Calculated properties

| Crystal | Space group | Case | Functional | Electron affinity (EA) [eV] |
|---|---|---|---|---|
| HfS2 | - | Te incorporated on the S sublattice (Te(S)) in a sheet, 1 out of 24 | HISS | 4.91 |
| orthorhombic MgZnO2 | Pmc21, #26 | (010) facet, 5.6 Å thick film | HSE06@PBE | 3.01 |
| KCuTe | P-6m2 | (11-20) surface, 19.7 Å film | HISS | 2.26 |
| SrTa2O6 | P-31m | (10-11) surface, 10.4 Å film | TM | 2.75 |
| monoclinic NiV2O6 | C2/c, #15 | (001) facet, 5.3 Å thick film | r²SCAN+rVV10 | 6.39 |
| trigonal RbK5P2 | P3m1, #156 | (11-20) facet, 14.1 Å thick film | HISS | 1.82 |
| orthorhombic MgCd2SSe2 | Cmc21, #36 | (010) facet, 10.9 Å thick film | TASK | 3.03 |
| Cd4ZnTe5 | I-4 | (100) surface, 20.2 Å film | r²SCAN+D4 | 4.21 |
| tetragonal NaAlSe2 | I4/mcm, #140 | (100) facet, 7.5 Å thick film | HSE06 | 3.29 |
| orthorhombic CsAgCl2 | - | (001) facet, 5.5 Å thick film | r2SCAN | 2.24 |
| HfPo | P63/mmc | (10-10) surface, 6.4 Å film | TASK | 3.03 |
| Cs2TeCl4Br2 | I4/mmm | (100) surface, 11.3 Å film | r2SCAN | 3.86 |
| orthorhombic BaCaGe | Pnma, #62 | (100) facet, 4.2 Å thick film | WC | 0.72 |
| monoclinic InAl4As3Sb2 | Cm, #8 | (010) facet, 6.3 Å thick film | MS-B86bl | 4.76 |
| tetragonal In2Ga3P5 | I-4m2, #119 | (100) facet, 4.0 Å thick film | PBEsol | 3.86 |
| tetragonal Cd2Hg2ZnTe5 | I-4m2, #119 | (100) facet, 9.1 Å thick film | HSE06 | 3.90 |